We ran vdW-DF3-opt1 on a neutral vacancy on the In sublattice in Ir<sub>3</sub>InB (space group Pm-3m) (40-atom supercell, referenced to the pure elements) (remark: doubtful: it includes the strain energy of another functional's geometry) and found that its defect formation enthalpy ΔH<sub>f</sub> is 2.9 eV.
We ran HSE12s on the (11-20) surface of PdNiIn3 (space group P-3m1) (4.4 Å film) and found that its E<sub>vac</sub> − E<sub>F</sub> is 4.4 eV.
When a Cu dopant on a Ni site in Zr<sub>2</sub>Ir<sub>2</sub>CoNiAl<sub>2</sub> (space group P-4m2) (1/4 substitution) is calculated with r2SCAN (remark: doubtful), the cell spin magnetic moment is 5.523 μB.
We ran vdW-DF-cx on a neutral O interstitial in La3Pt2Zn4 (space group C2/m) (27-atom cell) and found that its mean density of states in a window of roughly ±0.4 eV centred on E<sub>F</sub> is 0.648 states/eV per atom.
We ran PET-OMat-S (machine-learned potential) on neutral Y on the Cu site in Y<sub>2</sub>Ni<sub>4</sub>CuP<sub>3</sub> (space group P-4m2) (40-atom supercell, referenced to the pure elements) and found that its defect formation enthalpy ΔH<sub>f</sub> is 1.2 eV.
We ran PBEsol on a (10-10)-oriented surface of W<sub>2</sub>Co<sub>3</sub>Ni<sub>3</sub> (space group R32) (d<sub>slab</sub> = 3.9 Å) and found that its E<sub>vac</sub> − E<sub>F</sub> is 4.8 eV.
We ran HSEsol on the (100) surface of Hf2ZrNbN4 (space group I-4m2) (4.5 Å film) and found that its mean density of states in a window of roughly ±0.2 eV centred on E<sub>F</sub> is 0.337 states/eV per atom.
We ran HSE06+D3(BJ) on neutral In on the Ga site (site 2 of 5) in In<sub>3</sub>Ga<sub>5</sub>Se<sub>6</sub>S<sub>2</sub> (space group Pm) (32-atom supercell, referenced to the pure elements) (remark: doubtful: it includes the strain energy of another functional's geometry) and found that its defect formation enthalpy ΔH<sub>f</sub> is 0.1 eV.
When a Bi dopant on a Sn site in a sheet of HfZrSnS<sub>6</sub> (1/4 substitution) is calculated with HSE06, the calculated widest gap in the density of states around E<sub>F</sub> is 1.506 eV and the calculated HOMO-LUMO gap is 0.000 eV.
We ran LAK on Y6As2P3Bi (space group C2) and found that its mean density of states in a window of roughly ±0.4 eV centred on E<sub>F</sub> is 0.095 states/eV per atom.
When a Mn dopant on an Al site in B2 ruthenium aluminide (1/16 substitution) is calculated with TM, the mean density of states in a window of roughly ±0.4 eV centred on E<sub>F</sub> is 0.755 states/eV per atom, the spin polarisation in the vicinity of the Fermi level is 3.09 % and the largest local magnetic moment (spin contribution) is 2.457 μB.
When a (010)-oriented surface of Sc<sub>2</sub>Pt<sub>4</sub>AlGe (space group Amm2) (d<sub>slab</sub> = 3.5 Å) is calculated with optB88-vdW, the E<sub>vac</sub> − E<sub>F</sub> is 3.0 eV.